Simulation summary

PBEsol gives orthorhombic IrMgRuTi (Imm2, orthorhombic) an electronic DOS in a window of about ±0.4 eV centered on the Fermi energy of 0.680 states/eV per atom. HSE06 gives tetragonal Ag4Sn (I4/m, tetragonal) an electronic DOS in a window of about ±0.4 eV centered on the Fermi energy of 0.229 states/eV per atom. PBEsol predicts that tetragonal FeGa2Rh3 (P4/mmm, tetragonal) has an electronic DOS in a window of about ±0.4 eV centered on the Fermi energy of 0.581 states/eV per atom, a spin polarization near E_F of -52.65 %, a highest Γ-point phonon frequency of the simulation cell of 255.9 1/cm and a largest on-site spin moment of 3.171 μB. HSE12+SOC predicts that ZrTi3N2 (Imma) has an electronic DOS in a window of about ±0.4 eV centered on the Fermi energy of 0.314 states/eV per atom.